First-principles data

crystal & space group & system & method & formation enthalpy [eV per atom] & experiment \\
\hline
Lu2C & No. 227 & - & r2SCAN+D4 & -0.48 & - \\
WPN & No. 187 & - & HSE06 & -0.35 & - \\
HgCdZn2Ti9N8 & P3m1 & - & r2SCAN & -1.51 & - \\
Tm4Ir3Pt9 & No. 221 & - & r2SCAN & -1.01 & - \\
CaF2-type CoSi2 & - & spin polarisation off & r2SCAN & -0.40 & CoSi2 (Fm-3m): formation enthalpy -24.6 kcal/mol (298 K) \\
CuTcO4 & C2/m & - & r2SCAN & -1.26 & - \\
Ta3VSb12O32 & No. 1 & - & r2SCAN & -1.88 & - \\
BaSrSF2 & No. 156 & - & r2SCAN & -3.48 & - \\
TbFeSi & No. 129 & - & PBEsol & -0.69 & - \\
berndtite (SnS2) & No. 164 & - & HSE06+D3 & -0.52 & formation enthalpy -40 kcal/mol (berndtite) \\
Sc3AsS3 & No. 221 & - & r2SCAN & -1.88 & - \\
K2Nb5O8 & No. 99 & - & r2SCAN & -2.38 & - \\
YFe2O5 & Pmmn & - & r2SCAN+U & -2.19 & - \\
Cs2PbHf2O6 & No. 4 & - & r2SCAN & -2.67 & - \\
LiSn2O3(OH)3 & Pmn21 & - & r2SCAN+rVV10 & -1.67 & - \\
rock-salt RbI & - & - & HSE06 & -1.65 & formation enthalpy -81.04 kcal/mol (298 K) \\